First-principles data

HSE06 ΔSCF on r²SCAN geometries predicts that C substituting for Al paired with the H interstitial (C(Al)–H(i)) in corundum (Al2O3) (charge 0, atom: C with 1 H at 1.04 Å and 3 O at 1.45 Å, part of the defect) (remark: such values missed their lab check) has a C 1s XPS chemical shift vs. C on the Al site (q = +1) of -3.08 eV.
LDA predicts that ytterbium-doped ZrO2, monoclinic P21/c polymorph, 12.5% cation-site substitution, 3.12% of O sites vacant as compensation (no applied stress, one SQS realization with cell contents Zr28Yb4O62) has a mean static dielectric constant at fixed strain of 18.4, a smallest eigenvalue of the static εr tensor at zero strain change of 15.7, an ε2^S (static, ε1^S ≤ ε2^S ≤ ε3^S, principal values) of 19.4 and a largest principal static dielectric constant at fixed strain of 20.2.
PBEsol predicts that perovskite YScO3 (remark: this method missed its lab check) has a theoretical band gap Eg of 4.51 eV. In the lab, YScO3 (phase not stated) shows a band gap of 5.8 eV (film, co-sputtered on Ge).
r²SCAN+rVV10 predicts that CO2 adsorbed on fluorinated monoclinic HfO2(001) with 7.6 bridging F per nm² (non-dissociative adsorption, θ = 0.95 nm⁻²) (remark: one of several forms of this termination; the surface is metastable, as it has a lower form) has a d_min(O_ads-Hf_surf) of 2.43 Å and a largest C-O bond length change upon adsorption of 0.013 Å.
scalar-relativistic MP2 gives an isolated system of one neutral cobalt atom and one neutral thallium atom (lowest-energy electronic solution found, head-on encounter, energy as ECM) (remark: not checked against measurements; lacks spin-orbit coupling, which matters here; less sure, as one determinant describes the pair poorly; far from CCSD(T), as second order isn't enough) a minimum approach distance at an energy of 30 eV of 1.409 Å.
B2GP-PLYP-D3(BJ)//ωB97X-D3(BJ) predicts that the gas-phase dissociative electron attachment e⁻ + Mo(NtBu)F → MoF⁻ + NtBu (remark: not checked against measurements; a ground state's spin is unsure) has an Eth (thermochemical, 0 K) of 4.34 eV.
rev-vdW-DF2//r²SCAN+rVV10 gives AlMe2Cl adsorbed on hydroxylated wurtzite ZnO(0001), with 5.6 bridging OH per nm² (non-dissociative adsorption, θ = 0.92 nm⁻²) (remark: not checked against measurements; the slab has an unscreened polarization field; at best metastable, as a reacted form is lower in r2SCAN+rVV10; a bond of the surface opens) an adsorption energy with respect to 1/2 (AlMe2Cl)2(g) of -2.14 eV.
HSE06 ΔSCF on r²SCAN geometries gives the nearest metal to an H on metal at an O vacancy holding one H (charge +1) in amorphous 1:3:6 indium-gallium-zinc oxide (remark: not checked against measurements; a learned potential made the glass; without the cell's charged background, about 0.2 eV higher per unit of positive charge; some sites include a lasting rearrangement of the glass) a Ga 2p core-level shift (CLS) averaged over 8 Ga sites and referenced to the mean Ga binding energy in the defect-free film of 0.20 eV, a minimum Ga 2p core-level binding-energy shift over 8 Ga sites (relative to the Ga mean in the defect-free film) of -0.20 eV and a highest gallium 2p binding-energy shift among the 8 sites occupied by gallium, with that element's mean in the defect-free film taken as zero of 0.47 eV.
rev-vdW-DF2 predicts that a bilayer of α-In2Se3 (fourfold side down) in AbBcA AbBcA stacking (sites lettered from the bottom, anions in capitals) (remark: not checked against measurements; rough, as the gap is nearly or fully closed; a layer's own planes slip at some shifts, so it may keep its form only by symmetry) has a Δφ (electrostatic potential in vacuum, above minus below) of -1844.4 mV.
HSE06-D3(BJ)//r²SCAN+rVV10 predicts that the reaction O-H* + SiH3(NiPr2) → O-SiH3* + HNiPr2 (SiH3(NiPr2) = (diisopropylamino)silane) on model SiOCH: methylated a-SiO2, 2.8 Si-CH3 nm⁻², 1.4 OH nm⁻² (supercell area of 1.45 nm²) (remark: not checked against measurements; one patch of a glass that a learned potential made; the slab may have a lower form) has a final-state energy with products adsorbed, relative to reactants at infinite separation of -1.32 eV, a net reaction energy with reactants and products at infinite separation of -0.86 eV and a desorption energy of the gaseous by-product of 0.46 eV.
RPBE//rev-vdW-DF2 predicts that HCOOH(a) → CHOH(a) + O(a) on the Mo(110) surface with a preadsorbed bromine density of 5.3 atoms/nm² (A = 1.12 nm²) (remark: the layer rearranges into a higher form than its reference, and a lower one may exist; the barrier may be too high, as the path starts above the reactants' lowest state; the reactant is unbound in this method, so this means little) has a transition-state energy relative to the adsorbed reactant of 0.28 eV.
a collision-limit estimate on r²SCAN-D4//PBE0-D3(BJ) predicts that the gas-phase reaction Mg(vinyl)Cl → MgCl + vinyl (remark: not checked against measurements) has a log10 k∞ (s⁻¹), upper bound, 200 °C of -11.8, a log10 k∞ (s⁻¹), upper bound, 300 °C of -6.7 and a log10 k∞ (s⁻¹), upper bound, 400 °C of -3.1.